I:CdSe in the wurtzite (P6₃mc) structure at [I] = 2.4×10²⁰ cm⁻³, i.e. 1.39% of the Se sites, neutral dopants in a periodic supercell, lattice constants fixed at the undoped r2SCAN+rVV10 values, without SOC by DFT (r2SCAN) (remark: the same calculation in HSE06 missed its lab check) => calculated change in Eg with doping (host-like valence edge to host-like conduction edge) 0.005 eV
I-doped InGaZnO4 (R3m, 1.56% of O sites, 7.7×10²⁰ cm⁻³), Ga and Zn in separate layers, periodic neutral dopants, site beside 1 Ga and 3 Zn, undoped r2SCAN lattice, no SOC by TASK on r2SCAN geometries (remark: the same calculation in HSE06 missed its lab check) => calculated change in Eg with doping (host-like valence edge to host-like conduction edge) -0.012 eV